At the r2SCAN level, Sr2Pt3AuGe4 (#115) shows a formation energy of -0.77 eV per atom. At the r2SCAN+U level, GdCoO3 (Pnma) shows a theoretical band gap of 1.80 eV. At the r2SCAN+rVV10 level, Cs6AgCl5 (#12) shows a formation energy of -1.87 eV per atom. According to r2SCAN, La2MgGa6 (P-3m1) has a reflectance (450 nm) of 63 %, a reflectance (550 nm) of 64 %, a reflectance (633 nm) of 63 % and a reflectance (650 nm) of 63 %.